Computed values

At the PBEsol level, Ca5Ag3 (space group Fmmm) shows a N(E) within ~0.4 eV of EF of 0.683 states/eV per atom.